Calculated properties

Q: What does DD-PBE0 on HSE06 geometries give for the N–Cu complex (N$_{O}$–Cu$_{i}$) in alpha-Al$_2$O$_3$ (R$\bar{3}$c) (+2 charge state, S = 1, near-C1 symmetry)?
A: The integrated spin density summed over all Al sites is 0.01 electrons, the integrated spin density summed over all Cu sites is 0.93 electrons, the integrated spin density summed over all N sites is 0.47 electrons and the integrated spin density summed over all O sites is 0.60 electrons.

Q: What does r2SCAN on HSE06 geometries give for the B–Li complex (B$_{Al}$–Li$_{Al}$) in AlN (0 charge state, S = 1, near-C1 symmetry)?
A: The integrated spin density summed over all Al sites is 0.00 electrons, the integrated spin density summed over all B sites is -0.02 electrons, the integrated spin density summed over all Li sites is 0.05 electrons and the integrated spin density summed over all N sites is 1.96 electrons.

Task: estimate the HSE result for Al on Si's site next to Mg on Si's site in 4H-SiC (P63mc) (4H polytype, charge -1, spin 1, on the hexagonal site of Si and the quasi-cubic site of Si, about Cs symmetry).
Answer: integrated spin density summed over all Al sites 0.01 electrons, integrated spin density summed over all C sites 1.83 electrons, integrated spin density summed over all Mg sites 0.11 electrons and integrated spin density summed over all Si sites 0.05 electrons

Task: estimate the r2SCAN on HSE06 geometries result for the Al–Sc complex (Al$_{Hf}$–Sc$_{Hf}$) in polar orthorhombic HfO$_2$ (Pca2$_1$) (charge state -1, total spin 1/2, approximate point group C1) (remark: this charge is never the stable one; the electron may be partly the host's own).
Answer: integrated spin density summed over all Al sites -0.01 electrons, integrated spin density summed over all Hf sites -0.01 electrons, integrated spin density summed over all O sites 1.02 electrons and integrated spin density summed over all Sc sites 0.00 electrons

Task: estimate the HSE result for the Al–Ti complex (Al$_{Si}$–Ti$_{Hf}$) in tetragonal HfSiO$_4$ (I4$_1$/amd) (0 charge state, S = 1/2, symmetry close to Cs).
Answer: integrated spin density summed over all Al sites 0.00 electrons, integrated spin density summed over all Hf sites -0.01 electrons, integrated spin density summed over all O sites 1.04 electrons, integrated spin density summed over all Si sites 0.00 electrons and integrated spin density summed over all Ti sites -0.02 electrons